Calculations on Au(111) on Al-ended Ti2AlN(0001) (211 MAX structure) with r2SCAN+rVV10 yield a spacing of 1.99 Å.
Calculations on Cu(111) on CuAlO2(01−12) (delafossite structure) with r2SCAN+rVV10 yield a spacing of 2.12 Å.
With r2SCAN+rVV10, we obtain for Na(110)/BN(110) (zinc blende type) a spacing of 2.30 Å.
With r2SCAN+rVV10, we obtain for Sn(100)/antifluorite-type Li2O(111) a spacing of 2.84 Å.